Calculated properties

Formula; Functional; Electron barrier [eV]
Pd(111) on YVO4(100) (zircon structure); r2SCAN+rVV10 with HSE06 band edges; 0.89